DFT results

- orthorhombic AlBP2 (#31), uniaxial strain ε = +0.8% along [001]: LDA computed smallest direct gap 0.553 eV
- RbMgCl3 (Pm-3m), +1% biaxial strain in the (110) plane: PET-OMAD-S+D3(BJ) (machine-learned potential) energy relative to the unstrained cell 1.106 meV/atom, mean in-plane stress, positive in tension 0.734 GPa
- orthorhombic HfMoSi (#46): PBEsol density of states within about 0.2 eV of the Fermi level 0.559 states/eV per atom, shear modulus (Hill average) 109.4 GPa, Young's modulus (Hill average) 276.3 GPa, Drude plasma energy (mean over directions) 2.293 eV, resistivity times mean free path, ρλ (mean over directions) 29.32 10⁻¹⁶ Ω m², Poisson's ratio (Hill average) 0.263
- rhombohedral B6GaMn2 (#166), cell parameters taken from Al2GaB6: PBEsol (remark: without LO-TO splitting) top optical phonon 860 cm⁻¹
- rhombohedral Co4Ga3Mn (#166), (0001) biaxial strain, ε = -3.6%: HISS net moment 1.39 μB per atom
- MgHfIrZn (F-43m), on the lattice of MgTiIrZn: r2SCAN mean distance to the nearest neighbour 2.697 Å, mean distance from the Hf site to its 8 nearest neighbours 2.697 Å
- tetragonal Mg2NiPd (#123): r2SCAN resistivity times mean free path, ρλ (along c) 8.339 10⁻¹⁶ Ω m²
- orthorhombic Si (#55): PBEsol (remark: without LO-TO splitting) top optical phonon 524 cm⁻¹ [experimental value: Si (Fd-3m): highest zone-centre phonon = 520 cm⁻¹ (Raman scattering)]